Ca$_2$FeWO$_6$ (space group P1) was studied in r²SCAN+U, where its electron effective mass for density of states calculations equals 6.6 mₑ, its effective density of states at the conduction band edge at 300 K equals 4.2e+20 cm^-3, its energy separation to the next conduction band of the same spin equals 0.03 eV, its m$_h$* equals 8.7 mₑ, its m$_{dh}$* equals 8.8 mₑ and its effective density of states for holes at T = 300 K equals 6.5e+20 cm^-3. Within DFT (r2SCAN), YMo$_6$Se$_8$ (space group R$\bar{3}$) is found to have an Im ε$_{inter}$ at ħω = 3 eV of 13 and an Im ε$_{inter}$ at ħω = 5 eV of 13. NaFeV$_2$O$_7$ (space group C2) was studied in r²SCAN+U, where its average QTAIM atomic volume of Na equals 8.5 Å^3, its average QTAIM atomic volume of Fe equals 7.7 Å^3, its average QTAIM atomic volume of V equals 7.4 Å^3 and its average QTAIM atomic volume of O equals 15.6 Å^3. Within DFT (r2SCAN), Ca$_3$CuZn$_8$ (space group R3m) is found to have a formation enthalpy of -0.17 eV per atom. Within r²SCAN+U, GaCrWO$_6$ (space group P4$_2$nm) is found to have a W 5d orbital occupancy per atom of 2.9, a VBM-referenced center of mass of the occupied W 5d partial DOS of -5.11 eV, an O 2p orbital occupancy per atom of 4.9 and a VBM-referenced center of mass of the occupied O 2p partial DOS of -3.42 eV. Within DFT (r2SCAN), Ta$_2$MoSi$_6$ (space group C222) is found to have a ρ × λ (worst axis) of 40.3 ×10⁻¹⁶ Ω m². Within r²SCAN+rVV10, C$_3$H$_5$N$_7$O$_2$ (space group Cc) is found to have a N 2p orbital occupancy per atom of 3.3 and a VBM-referenced center of mass of the occupied N 2p partial DOS of -4.96 eV. Within DFT (r2SCAN), Sc$_2$Pt$_2$Ga (space group Immm) is found to have a scandium electric field gradient (V$_{zz}$) of -1.61 ×10²¹ V/m², an EFG asymmetry parameter η at the Sc site of 0.66, an unsigned quadrupole coupling constant (QCC) of Sc of 8.55 MHz, a highest-frequency Sc NQR line of 1.75 MHz, a gallium electric field gradient (V$_{zz}$) of 11.6 ×10²¹ V/m² and an EFG asymmetry parameter η at the Ga site of 0.59. NaUO$_3$ (sodium uranate(V)) (space group R3c) was studied in r²SCAN+U, where its first-neighbor distance r(U–O) equals 2.15 angstrom and its first-neighbor distance r(Na–O) equals 2.37 angstrom. TmNiGa$_2$ (space group Cmcm) was studied in DFT (r2SCAN), where its nickel electric field gradient (V$_{zz}$) equals 3.17 ×10²¹ V/m², its EFG asymmetry parameter η at the Ni site equals 0.56, its unsigned quadrupole coupling constant (QCC) of Ni equals 12.4 MHz, its highest-frequency Ni NQR line equals 6.53 MHz, its gallium electric field gradient (V$_{zz}$) equals 6.08 ×10²¹ V/m² and its EFG asymmetry parameter η at the Ga site equals 0.07. Within DFT (r2SCAN), Rh$_2$Pt$_4$Sb (space group C2/m) is found to have a Rh 4d orbital occupancy per atom of 8.4, an occupied Rh 4d band centre relative to E$_F$ of -2.59 eV, a Pt 5d orbital occupancy per atom of 9.0, an occupied Pt 5d band centre relative to E$_F$ of -3.46 eV, a Sb 5s orbital occupancy per atom of 1.5 and an occupied Sb 5s band centre relative to E$_F$ of -11.00 eV. Li$_3$As (lithium arsenide) (space group P6$_3$/mmc) was studied in DFT (r2SCAN), where its r2SCAN band gap without spin-orbit coupling equals 1.05 eV.